Task: estimate the r2SCAN result for intermetallic MgHf4TiNi6 in Imm2.
Answer: electronic DOS in a window of about ±0.4 eV centered on the Fermi energy 0.703 states/eV per atom and formation energy referenced to the Immm phases of MgTi5Ni6 and MgHf5Ni6 -3.167 meV atom⁻¹

Task: estimate the r²SCAN+SOC result for the (11-20) surface of hafnium gold zinc nitride Hf4AuZnN2 in P-6m2 (film thickness 6.4 Å).
Answer: electronic DOS in a window of about ±0.2 eV centered on the Fermi energy 0.625 states/eV per atom

Q: What does r²SCAN+SOC give for N substituting for S in Sc5Sb3S in P-31m (1 in 6)?
A: The electronic DOS in a window of about ±0.4 eV centered on the Fermi energy is 0.690 states/eV per atom.

Q: What does r2SCAN give for the (100) surface of V4Fe4Ir5 in I4/m (9.4 Å film) (remark: doubtful)?
A: The surface energy γ is 2.1 J/m2.

Task: estimate the vdW-DF-cx result for the point defect K_Ba (9-fold site) in barium strontium platinum oxide Ba3SrPt2O9 in P-3m1 (substitution level 1/6).
Answer: electronic DOS in a window of about ±0.4 eV centered on the Fermi energy 0.677 states/eV per atom

Task: estimate the r2SCAN result for the point defect Pd_Rh in rhodium iron nickel oxide RhFeNi2O6 in R3 (substitution level 1/4).
Answer: total magnetization of the cell 29 Bohr magnetons and largest local magnetic moment (spin contribution) 3.882 Bohr magnetons

Task: estimate the HSE06 result for MgO6Sr2Te in C2/m.
Answer: calculated widest gap in the density of states around EF 4.726 eV and calculated ε(lowest unoccupied) − ε(highest occupied) 4.726 eV

Task: estimate the PBEsol result for a (1 0 0)-oriented intermetallic FeIrPt6 surface in I4/mmm (film thickness 3.9 Å).
Answer: total magnetic moment per atom 0.4 μB/atom